r2SCAN run on CoFePd6 (P4/mmm) finished: total magnetic moment per atom = 0.96 μB per atom
r2SCAN+rVV10 run on Mo2Se2Te4V (P3m1) finished: total magnetic moment per atom = 0.12 μB per atom
vdW-DF-C09 run on Al2CoPd6 (Fmmm), +2% (001) biaxial strain finished: total magnetic moment per atom = 0.24 μB per atom
r2SCAN run on Co3Cu2Pt (Amm2) finished: total magnetic moment per atom = 1.03 μB per atom